Q: What does r2SCAN+U give for a randomly substituted solid solution of NixFe1−xCO3 (x = 0.25) (R-3c)?
A: The enthalpy of formation is -1.58 eV atom⁻¹.

Q: What does DFT-r2SCAN give for monoclinic CaV4O8 (Cm)?
A: The enthalpy of formation is -2.73 eV atom⁻¹.

Q: What does DFT-r2SCAN give for orthorhombic Sc2SbS (Pnma)?
A: The enthalpy of formation is -1.63 eV atom⁻¹.

Q: What does DFT-r2SCAN give for a randomly substituted solid solution of Zr6Fe0.75Pt0.25Sb2 (P-62m)?
A: The enthalpy of formation is -0.61 eV atom⁻¹.

Q: What does DFT-r2SCAN give for alpha'-Sr2SiO4 (Pnma)?
A: The enthalpy of formation is -3.29 eV atom⁻¹.
Measurements on it find a formation enthalpy of -2270.5 kJ/mol (298 K).

Task: estimate the r2SCAN+rVV10 result for tetragonal Tl4SnS3 (P4/ncc).
Answer: enthalpy of formation -0.42 eV atom⁻¹

Task: estimate the r2SCAN+rVV10 result for a randomly substituted solid solution of MgxZn1−xTe (x = 0.5) (P6_3mc).
Answer: enthalpy of formation -0.76 eV atom⁻¹

Q: What does DFT-r2SCAN give for a randomly substituted solid solution of Nb3SiB (P4/mbm)?
A: The enthalpy of formation is -0.66 eV atom⁻¹.

Task: estimate the r2SCAN+rVV10 result for a random alloy of SbBiSe3 (Pnma).
Answer: enthalpy of formation -0.36 eV atom⁻¹

Q: What does DFT-r2SCAN give for a randomly substituted solid solution of Cu2CdSi0.75Ge0.25S4 (Pmn2_1)?
A: The enthalpy of formation is -0.61 eV atom⁻¹.

Task: estimate the r2SCAN+rVV10 result for monoclinic Rb2HfSb2O6 (C2/m).
Answer: enthalpy of formation -2.21 eV atom⁻¹

Q: What does DFT-r2SCAN give for monoclinic Sr5Ga6O14 (P2_1/c)?
A: The enthalpy of formation is -2.56 eV atom⁻¹.